compound  system  method  remark  electron affinity [eV]
GaTe (gallium monotelluride)  free-standing 2D crystal, in-plane strain: +1%, biaxial  DFT (PBEsol)  -  3.62
GaSe (gallium monoselenide)  free-standing 2D crystal  DFT (PBE)  -  3.82
SnMgO2  free-standing 2D crystal, uniaxial ε = -3% along the shortest lattice translation  DFT (PBE)  doubtful  1.22
PtTe2 (platinum ditelluride)  free-standing 2D crystal  HSEsol  -  4.08
PbBi2Se4  free-standing 2D crystal, +2% in-plane uniaxial strain perpendicular to the shortest lattice vector  HSE06@PBE  -  5.00
YGe2SbS5  sheet  DFT (PBE)  doubtful  4.75
GeSe (germanium(II) selenide)  free-standing 2D crystal  HSE06 hybrid DFT  doubtful  3.05
GeSb2Se2Te2  sheet, +2% uniaxial strain in its plane, at right angles to a shortest lattice vector, other dimensions held  rVV10  doubtful  4.34
AgP2BiS6  sheet, on the lattice of AgP2BiSe6  DFT (PBE)  doubtful: a control may not isolate what it is meant to, or may not be quite as described  4.44
PbSb2Te4  sheet  DFT (PBE)  -  4.38
InTe (indium(II) telluride)  free-standing 2D crystal, in-plane strain: +1%, biaxial  PW91  -  4.23
SbInSe2Te  free-standing 2D crystal  DFT (PBE)  -  4.99
ordered InSe0.5S0.5  free-standing 2D crystal  r²SCAN+D3(BJ)  doubtful  4.37
PbSe (lead monoselenide)  free-standing 2D crystal  DFT (PBEsol)  -  3.28
MoSe2  sheet, +2.4% uniaxial strain in its plane, at right angles to a shortest lattice vector  DFT-LDA  -  3.91
W2MoS3Se3  free-standing 2D crystal, uniaxially strained in-plane by +3.6%, normal to a shortest lattice vector, remaining dimensions unchanged  DFT (PBEsol)  doubtful  3.92